Computed values

At the r²SCAN level, Ni substituting for Si in Pd2GeSi [Pmc21] (1 in 8) shows an electronic density of states near the Fermi level (within about 0.4 eV) of 0.311 states/eV per atom.
At the GGA-PBEsol level, Au2Ag5PdIn2 [Pm, monoclinic] shows an electronic density of states near the Fermi level (within about 0.4 eV) of 0.302 states/eV per atom and an energy relative to the composition-weighted average of AuAg3In and AuPd3In in their R3m forms of -21.11 meV atom⁻¹.